Computed values

When H2O adsorbed on Si-terminated IrSi(011) (axes b < a < c) precovered with 5.1 OH per nm² (1.57 nm² cell) is calculated with rev-vdW-DF2, the largest O-H bond length inside the adsorbate is 0.99 Å.